a-Al2O3/a-SiO2 interface with a nearby oxygen vacancy, 2.6 Å into the a-Al2O3 from interface 1 | HISS (remark: one site in one model; a nearby site is lower; a lower state of another sort isn't counted; a lower structure may be missing; the same calculation in HSE06 missed its lab check) | trap energy ET − EV for the +2/+1 transition, with respect to the a-Al2O3 valence band: 3.51 eV